Ni7Pd2 in No. 162; optPBE-vdW; net spin moment: 0.57 μB/atom
Si4CGe3 in No. 156; r²SCAN+rVV10+SOC; mean density of states in a window of roughly ±0.2 eV centred on EF: 0.103 states/eV per atom
Sr4CaZn in No. 123, -2.4% (001) biaxial strain; DFT (r2SCAN); a-axis lattice constant: 3.934 Å; c-axis length: 16.75 Å; calculated density: 2.920 g/cm³; mean NN distance: 3.645 Å; shortest Ca–neighbor distance in the first coordination shell: 3.934 Å; maximum distance from Ca to its first-shell neighbors: 4.155 Å
copper gallium ditelluride in No. 140; vdW-DF-cx; V/N: 23.2 Å³/atom
Sr2Rh2GeSi in No. 99, -1% (001) biaxial strain; DFT (r2SCAN); mean density of states in a window of roughly ±0.2 eV centred on EF: 0.483 states/eV per atom; average in-plane stress (tensile positive): -1.430 GPa
In2GeTe in No. 122; r²SCANh; computed direct band gap: 0.570 eV
RhNiSi3Ge in Pm; DFT (r2SCAN); E_form: -0.35 eV/atom
TaPt7 in No. 139; DFT (r2SCAN) (remark: doubtful); mean density of states in a window of roughly ±0.2 eV centred on EF: 0.794 states/eV per atom
Sr2CoN2O8 in No. 12, pressure: 4 GPa; DFT (r2SCAN) (remark: doubtful: the cells may be in different spin or electronic states, so their differences needn't come from the stated change); a-axis lattice constant: 11.24 Å; b-axis lattice constant: 4.745 Å; c-axis length: 6.179 Å; calculated density: 4.052 g/cm³; mean NN distance: 1.584 Å; shortest O–neighbor distance in the first coordination shell: 1.310 Å
Pb7S5Se2 in C2/m, -1.5% biaxial strain in the (001) plane; hybrid DFT (HSE06); a-axis lattice constant: 18.29 Å; b-axis lattice constant: 4.199 Å; c-axis length: 10.56 Å; calculated density: 7.803 g/cm³; mean NN distance: 2.962 Å; shortest S–neighbor distance in the first coordination shell: 2.942 Å
ZrPt6Ag in Cmmm, P4/mmm order; DFT (r2SCAN); mean density of states in a window of roughly ±0.4 eV centred on EF: 0.761 states/eV per atom
Mg3WCu12 in No. 123; DFT (r2SCAN); mean density of states in a window of roughly ±0.4 eV centred on EF: 0.496 states/eV per atom
B19 MoPt; EAM (force field); V/N: 16.0 Å³/atom
CaCrH6 in No. 148; DFT (PBEsol) (remark: doubtful: two programs disagree under PBEsol); largest atomic spin magnetic moment: 1.980 Bohr magnetons
PdPt3In4 in No. 229, +1.5% axial strain along [110] at fixed cross-section; DFT (r2SCAN); mean density of states in a window of roughly ±0.2 eV centred on EF: 0.318 states/eV per atom; ΔE vs. the undeformed cell: 2.599 meV per atom; uniaxial stress (tension positive): 2.995 GPa
NiCoGe in No. 107; DFT (PBEsol) (remark: doubtful); c-axis length: 8.402 Å
Hf2TiRu in No. 123, +1.5% biaxial strain in (001), no Poisson relaxation; OFR2; computed E_gap: 0.00 eV
RbF in R3m; HISS; computed E_gap: 8.45 eV [experiment: RbF (NaCl structure, Fm-3m): band gap = 10.3 eV]
Hf2TiPd4P4 in Pm; PET-OMAD-S (machine-learned potential); incompressibility: 153 GPa
NaMoIn2F6 in No. 225; MS1; E_form: -2.10 eV/atom
Rb4HfSe4 in No. 121, +0.75% (001) biaxial strain; DFT (PBEsol); ΔE vs. the undeformed cell: 0.174 meV per atom; average in-plane stress (tensile positive): 0.189 GPa
Co3Pd5 in No. 123; BEEF-vdW; net spin moment: 0.94 μB/atom
SrMg2Au2Al2 in No. 166; DFT (r2SCAN); incompressibility: 59 GPa
Mn2Fe2PdPt5Ni6 in No. 42; PBEsol+DMFT; maximum long-time d-shell magnetic moment in the paramagnetic phase: 3.873 Bohr magnetons; largest instantaneous d-electron local moment: 3.989 Bohr magnetons